DFT results

amorphous InGaZnO4 of low density (5.53 g/cm³), O atom (neighbours Ga at 1.91 Å (which has 5 O), Zn at 2.01 Å (4 O), Zn at 2.03 Å (4 O), Zn at 2.19 Å (5 O)), defect-free, quenched sample 5, 1 eV broadening, energy scale calibrated to ZnO's measured peak by r2SCAN with a full core hole (remark: such values missed their lab check; a learned potential made the glass) → leading-edge position of the O K-edge XAS at σ_abs = 0.25 Mb 532.16 eV, O K-edge XAS centroid (528–548 eV) 538.45 eV, oxygen K-edge absorption peak energy (1st of 4 peaks) 534.5 eV, O K-edge absorption peak energy (2nd of 4 peaks) 537.0 eV, energy of the 3rd of 4 peaks in the O K-edge XAS spectrum 540.5 eV, X-ray absorption peak energy E_p (O K edge, 4th of 4 peaks) 544.8 eV